With PBEsol + Boltzmann transport with a constant mean free path, we obtain for BaZnSi (space group P6₃/mmc, #194) (relaxed using the r2SCAN functional) (remark: not checked against measurements) a transverse Lorentz-force magnetoresistance Δρ/ρ (mean over three axes, B × MFP = 100 T nm) of 1.2 %, a transverse Lorentz-force magnetoresistance Δρ/ρ (mean over three axes, B × MFP = 1000 T nm) of 52 %, a longitudinal Lorentz-force magnetoresistance Δρ/ρ0 (three-axis mean, B × mean free path = 100 T nm) of 0.15 % and a longitudinal Lorentz-force magnetoresistance Δρ/ρ0 (three-axis mean, B × mean free path = 1000 T nm) of 4.8 %.
Calculations on a Sn-on-Te substitution in cubic cadmium telluride with HSE06 hybrid DFT yield a nearest-neighbour Sn–Cd distance, charge state -1 of 2.69 Å, a distance of the Sn atom from the lattice site, charge -1 of 0.10 Å, a nearest-neighbour Sn–Cd distance, charge state -2 of 2.66 Å and a distance of the Sn atom from the lattice site, charge -2 of 0.10 Å.